Calculations on the reaction H(g) + SiH2Cl* → SiH2* + HCl(g) (abstraction by a radical) at a surface C atom at a step's edge on otherwise H-covered 4H-SiC(0001) with bilayer steps (a neighbouring C bears H, 2.62 nm² cell) with ωB97M-V//r2SCAN+rVV10 with a CCSD(T) cluster correction (remark: r2SCAN+rVV10 missed its lab check on barriers) yield an activation energy with respect to the adsorbed reactant of 0.89 eV, an E_TS − E(separated reactants) of 0.73 eV, a reverse activation energy from the adsorbed products of 0.74 eV and an energetic span of the reaction path, desorption included (largest rise from any state to a later one) of 0.89 eV.

Calculations on SiH4* → SiH3* + H* on the Si-terminated TaSi2(10-12) surface with 3.9 N(CH3)2/nm² preadsorbed (1.53 nm² surface supercell) with RPBE//rev-vdW-DF2 (remark: the surface itself rearranges; the layer rearranges into a higher form than its reference, and a lower one may exist) yield an activation energy of the reverse reaction from the separately adsorbed products of 0.56 eV.

Calculations on the reaction O-H* + MgCp2 → O-Mg(C5H5)* + CpH (first ligand exchange) on hydroxylated monoclinic HfO2(001), with 7.6 bridging OH per nm² (1.06 nm² cell) with HSE06-D3(BJ)//r2SCAN+rVV10 (remark: r2SCAN+rVV10 missed its lab check on barriers; a higher saddle may lie on the way; the path ends above the lowest product, and the step's own rise may be far lower) yield an energetic span of the reaction path, desorption included (largest rise from any state to a later one) of 0.61 eV.

Calculations on an O atom (bonded to 2 Zn at 1.87 to 2.12 Å, 1 Ga at 1.90 Å and 1 In at 2.29 Å; 4.5 Å from the defect's centre; 1.4 Å into the amorphous InGaZnO4 from the interface) at an O vacancy (charge +2; 2.4 Å into the amorphous InGaZnO4 from the interface) in a stack of amorphous HfO2 on amorphous InGaZnO4 with HSE06 ΔSCF (remark: atoms' shifts narrowly missed their lab check; one small model of the interface; includes a wider rearrangement of the stack; atoms move off their sites) yield an O 1s binding energy shift with respect to the same atom without the defect of 0.87 eV.

With harmonic transition-state theory on RPBE//rev-vdW-DF2, we obtain for N-N bond scission in adsorbed N2 to give 2 N* on Pt(111) a log10 k_b (s⁻¹ per site, unit coverages) at 300 °C of -7.1 and a log10 of the reactive uptake coefficient per gas-surface collision at T = 300 °C of -35.4.

With ωB97M-V//ωB97X-D3(BJ), we obtain for the gas-phase ion-pair formation e⁻ + Ni(OH)(dmap) → Ni(dmap)⁺ + OH⁻ + e⁻ (dmap: 1-dimethylamino-2-propoxo) (remark: not checked against measurements) a thermodynamic threshold energy at 0 K of 8.86 eV.

Calculations on a shorted capacitor of wurtzite Al0.86Sc0.14N (0001) between N-ended WN(0001) electrodes (8 cation planes thick, ordered alloy with zigzag chains of the rarer cation, NiAs-type WN strained to fit the film, abrupt single-domain model, planes counted from the interface that the polarization points away from) with r2SCAN+rVV10 (remark: not checked against measurements; an electrode reconstructed) yield a LDOS at E_F (cation plane 7) of 0.0017 per eV per cation and a LDOS at E_F (cation plane 8) of 0.0028 per eV per cation.

Calculations on an I atom (bonded to Ge of the surface) of reacted HI (split into I (on Ge) and H (on Ge)) on clean Ge(100)-p(2×2) surface with asymmetric dimers (adsorbed at an areal density of 0.78/nm²) with r2SCAN ΔSCF on r2SCAN+rVV10 geometries (remark: not checked against measurements; other products may be lower) yield a ΔBE(I 3d5/2) vs. I bonded to H in HI(g) of -3.59 eV, an initial-state contribution to the iodine 3d5/2 chemical shift from iodine bonded to hydrogen in HI vapour of -0.61 eV and a final-state contribution to the I 3d5/2 core-level shift relative to I bonded to H in gas-phase HI of -2.98 eV.